Crystal; System; Functional; Remark; Result
(-111)-oriented monoclinic HfO2 after surface hydroxylation (2.3 × 10¹⁴ terminal and 2.3 × 10¹⁴ bridging OH groups/cm²); "surface O atom (bonded to 2 H and Hf; donating an H bond to O; 0.2 Å above the adsorbate-free surface's top heavy atom) beside intact adsorbed Mo(CO)6, adsorbed at a surface density of 0.76 × 10¹⁴ per cm²"; HSE06 ΔSCF on r2SCAN+rVV10 geometries; "its lab check passed, but had no case like this; a bond of the surface opens"; "O 1s BE (vs. E_vac of the adsorbate-free surface, one-point calibration to experiment) 539.56 eV; O 1s binding energy shift relative to the substrate peak 4.37 eV"
clean Ta(110) surface; "O atom (in CH3O; bonded to C, and to 3 Ta of the surface) of reacted MeOH (split into CH3O (on Ta) and H (on Ta)), adsorbed at a surface density of 0.81 × 10¹⁴ per cm²"; r2SCAN ΔSCF on r2SCAN+rVV10 geometries; other products may be lower; O 1s binding energy (referenced to the Fermi level, calibrated to one measured line) 532.45 eV
m-HfO2(010) with TiN(001) top and bottom electrodes and 3.7 additional O atoms per nm²; "O atom (bonded to 1 Ti at 1.81 Å and 1 Hf at 1.97 Å with an angle of 122°; 2.5 Å from the defect's centre; 1.9 Å into the monoclinic HfO2(010) from the electrode's outer plane) at interstitial F (2.6 Å into the monoclinic HfO2(010) from the electrode's outer plane) in a stack"; r2SCAN ΔSCF; "atoms' shifts narrowly missed their lab check; one small model of the interface; includes a wider rearrangement of the stack; the oxide's binding energies are probably too high"; O 1s binding energy relative to the Fermi level, calibrated to one measured line 529.83 eV
α-cristobalite SiO2(101) with 4.9 Q³ silanols/nm²; "O atom (in C6H19AlHfN3O2; bonded to H and Al; accepting an H bond from O) of the adsorbed product of the step Al-O-H* + Hf(NMe2)4 → Al-O-Hf(NMe2)3* + HNMe2 (earlier: AlMe3 monomer binds at O-H and loses Me as CH4, then H2O replaces the grafted group's Me with OH, releasing CH4 (twice)), adsorbed at a surface density of 0.61 × 10¹⁴ per cm²"; HSE06 ΔSCF on r2SCAN+rVV10 geometries; "its lab check passed, but had no case like this; the product may have lower forms"; "O 1s BE (vs. E_vac of the adsorbate-free surface, one-point calibration to experiment) 537.89 eV; O 1s binding energy shift relative to the substrate peak -0.06 eV"
bare Mo(110); "O atom (in OH; bonded to H, and to 3 Mo of the surface; one of 2 alike) of reacted H2O2 (split into 2 × OH (on Mo)), coverage 0.89 per nm²"; r2SCAN ΔSCF on r2SCAN+rVV10 geometries; other products may be lower; O 1s binding energy (referenced to the Fermi level, calibrated to one measured line) 532.39 eV
clean Ru(0001) surface; O atom (bonded to O, and to 2 Ru of the surface) of intact adsorbed O2, adsorbed at a surface density of 0.99 × 10¹⁴ per cm²; r2SCAN ΔSCF on r2SCAN+rVV10 geometries; at best metastable, as a reacted form is lower; O 1s binding energy (referenced to the Fermi level, calibrated to one measured line) 531.04 eV
hydroxylated alpha-phase Al2O3 (0001) with 15.3 × 10¹⁴ bridging OH groups per cm²; O atom (bonded to C and Hf) of intact adsorbed Hf(OMe)4, adsorbed at a surface density of 0.73 × 10¹⁴ per cm²; HSE06 ΔSCF on r2SCAN+rVV10 geometries; its lab check passed, but had no case like this; "O 1s BE (vs. E_vac of the adsorbate-free surface, one-point calibration to experiment) 534.42 eV; O 1s binding energy shift relative to the substrate peak 0.27 eV"
orthorhombic Hf0.5Zr0.5O2 film between (001)-oriented tungsten electrodes, with 6.0 extra oxygen atoms per square nanometer; mean line of the regular O atoms 3 to 5.5 Å from the metal in the orthorhombic Hf0.5Zr0.5O2 in a stack; PBEsol ΔSCF on r2SCAN geometries; "one small model of the interface; the stack has a lower, rebuilt form; the oxide's binding energies are probably too high"; O 1s binding energy relative to the Fermi level, calibrated to one measured line 530.83 eV
gaseous 2,2,2-trifluoroethanol (CF3CH2OH); O atom (bonded to H and C), isolated gas-phase molecule; PBEsol ΔSCF on r2SCAN+rVV10 geometries; -; "vacuum-referenced O 1s core-level binding energy calibrated against one experimental peak 539.89 eV; XPS chemical shift of O 1s vs. O bonded to 2 H in H2O(g) -0.01 eV"
amorphous Al2O3 between W(110) electrodes with 6.2 more O per nm²; "O atom (bonded to 4 Al at 1.77 to 2.22 Å; 5.4 Å into the amorphous Al2O3 from the electrode's outer plane) in a stack"; LAK ΔSCF on r2SCAN geometries; "atoms' shifts narrowly missed their lab check; one small model of the interface; the stack has a lower, rebuilt form; the oxide's binding energies are probably too high"; O 1s binding energy relative to the Fermi level, calibrated to one measured line 531.99 eV
bare (0001)-oriented β-Si3N4 surface; "O atom (in OH; bonded to H, and to Si of the surface; donating an H bond to N) of reacted H2O (split into OH (on Si) and H (on N)), adsorbed at a surface density of 0.67 × 10¹⁴ per cm²"; PBEsol ΔSCF on r2SCAN+rVV10 geometries; "its lab check passed, but had no case like this; the surface is metastable, as it has a lower form; other products may be lower"; O 1s BE (vs. E_vac of the adsorbate-free surface, one-point calibration to experiment) 537.08 eV
amorphous InGaZnO4 with 6.9 OH per nm²; "surface O atom (bonded to Ga, and to Si of the adsorbate; 0.4 Å above the adsorbate-free surface's top heavy atom) beside the adsorbed product of the step O-H* + SiMe3(NMe2) → O-SiMe3* + HNMe2, coverage 0.86 per nm²"; PBEsol ΔSCF on r2SCAN+rVV10 geometries; "its lab check passed, but had no case like this; one small patch, and a learned potential made the glass; the surface is metastable, as it has a lower form; the product may have lower forms"; "O 1s BE (vs. E_vac of the adsorbate-free surface, one-point calibration to experiment) 535.53 eV; O 1s binding energy shift relative to the substrate peak 0.89 eV"
bare Ir(111); O atom (bonded to S) of intact adsorbed SO2, coverage 0.98 per nm²; RPBE ΔSCF on r2SCAN+rVV10 geometries; -; O 1s binding energy (referenced to the Fermi level, calibrated to one measured line) 530.04 eV
OH-terminated amorphous Ta2O5 (4.7 OH nm⁻²); "surface O atom (bonded to H and Ta; donating an H bond to O; 1.2 Å below the surface's top heavy atom; one of 3 alike)"; PBEsol ΔSCF on r2SCAN+rVV10 geometries; "its lab check passed, but had no case like this; one small patch, and a learned potential made the glass; the surface is metastable, as it has a lower form"; "vacuum-referenced O 1s core-level binding energy calibrated against one experimental peak 535.56 eV; O 1s binding energy shift relative to the substrate peak 0.22 eV"
hydroxylated w-ZnO(0001) with a bridging OH coverage of 5.6 nm⁻²; "O atom (in CH4InO; bonded to H and In, and to Zn of the surface) of the adsorbed product of the step O-InMe2* + H2O → O-InMe(OH)* + CH4 (earlier: InMe3 binds at O-H and loses Me as CH4), adsorbed at a surface density of 0.92 × 10¹⁴ per cm²"; PBEsol ΔSCF on r2SCAN+rVV10 geometries; "its lab check passed, but had no case like this; the slab has an unscreened polarization field; the slab's own field lowers the top's lines by roughly 0.2 eV against the substrate's; the product may have lower forms"; "O 1s BE (vs. E_vac of the adsorbate-free surface, one-point calibration to experiment) 534.72 eV; O 1s binding energy shift relative to the substrate peak 1.20 eV"
clean monoclinic ZrO2(-111) slab; "surface O atom (bonded to 3 Zr, and to Hf of the adsorbate; 0.3 Å below the adsorbate-free surface's top heavy atom) beside the adsorbed product of the step HfCl3* → HfCl2* + Cl* (earlier: HfCl4 dissociates at its bond to Cl), adsorbed at a surface density of 0.75 × 10¹⁴ per cm²"; PBEsol ΔSCF on r2SCAN+rVV10 geometries; "its lab check passed, but had no case like this; the product may have lower forms"; "O 1s BE (vs. E_vac of the adsorbate-free surface, one-point calibration to experiment) 535.74 eV; O 1s binding energy shift relative to the substrate peak 0.40 eV"
bare RuAl(110); O atom (bonded to C, and to Al and Ru of the surface) of intact adsorbed EtCOOH, coverage 1.00 per nm²; PBEsol ΔSCF on r2SCAN+rVV10 geometries; its lab check passed, but had no case like this; O 1s binding energy (referenced to the Fermi level, calibrated to one measured line) 531.55 eV
clean Cu(111) surface; "O atom (in O3Ru; bonded to Ru, and to 3 Cu of the surface; one of 2 alike) of the adsorbed product of the step RuO4 → RuO3* + O*, adsorbed at a surface density of 1.14 × 10¹⁴ per cm²"; r2SCAN ΔSCF on r2SCAN+rVV10 geometries; "its lab check passed, but had no case like this; the product may have lower forms"; O 1s binding energy (referenced to the Fermi level, calibrated to one measured line) 529.66 eV
clean (101)-oriented anatase-type TiO2 surface; "O atom (in ClMoO2; bonded to Mo, and to Ti of the surface) of the adsorbed product of the step MoO2Cl2 → MoO2Cl* + Cl*, adsorbed at a surface density of 0.86 × 10¹⁴ per cm²"; r2SCAN ΔSCF on r2SCAN+rVV10 geometries; "its lab check passed, but had no case like this; the product may have lower forms"; "O 1s BE (vs. E_vac of the adsorbate-free surface, one-point calibration to experiment) 536.51 eV; O 1s binding energy shift relative to the substrate peak 0.92 eV; initial-state term of ΔEB(O 1s) relative to the substrate line 0.64 eV; relaxation contribution to the O 1s chemical shift with respect to the substrate peak 0.28 eV"
bare Si(100), with buckled dimers (p(2×2)); O atom (bonded to H and C, and to Si of the surface) of intact adsorbed iPrOH, coverage 0.85 per nm²; PBEsol ΔSCF on r2SCAN+rVV10 geometries; -; O 1s BE (vs. E_vac of the adsorbate-free surface, one-point calibration to experiment) 539.64 eV
bare InP(110); O atom (bonded to P and 2 In of the surface) of reacted O3 (split into 3 × O (on In and P)), coverage 0.68 per nm²; HSE06 ΔSCF on r2SCAN+rVV10 geometries; "its lab check passed, but had no case like this; other products may be lower"; O 1s BE (vs. E_vac of the adsorbate-free surface, one-point calibration to experiment) 535.63 eV
gaseous dimethyl ether (Me2O); O atom (bonded to 2 C), isolated molecule; r2SCAN ΔSCF on r2SCAN+rVV10 geometries; -; "vacuum-referenced O 1s core-level binding energy calibrated against one experimental peak 538.63 eV; XPS chemical shift of O 1s vs. O bonded to 2 H in H2O(g) -1.27 eV; initial-state part of BE(O 1s) − BE(1s of O bonded to 2 H in H2O gas) 0.01 eV; electronic relaxation part of the oxygen 1s XPS shift, referenced to O attached to 2 H in H2O vapour -1.28 eV"
m-ZrO2(010) with TiN(001) top and bottom electrodes and 5.5 additional O atoms per nm²; "O atom (bonded to 3 Zr at 2.08 to 2.24 Å and 1 La at 2.34 Å; bonded to the added La; 4.6 Å into the monoclinic ZrO2(010) from the electrode's outer plane) at La on Zr's site (2.8 Å into the monoclinic ZrO2(010) from the electrode's outer plane) in a stack"; r2SCAN ΔSCF; "atoms' shifts narrowly missed their lab check; one small model of the interface; includes a wider rearrangement of the stack; the oxide's binding energies are probably too high"; O 1s binding energy relative to the Fermi level, calibrated to one measured line 530.53 eV
clean p(2×2)-reconstructed Si0.5Ge0.5(100) surface with asymmetric dimers; O atom (bonded to H and C, and to Si of the surface) of intact adsorbed MeOH, adsorbed at a surface density of 0.82 × 10¹⁴ per cm²; PBEsol ΔSCF on r2SCAN+rVV10 geometries; "one random arrangement of the alloy; less sure, as electrons probably drifted into a level that the hole pulls down"; O 1s BE (vs. E_vac of the adsorbate-free surface, one-point calibration to experiment) 539.57 eV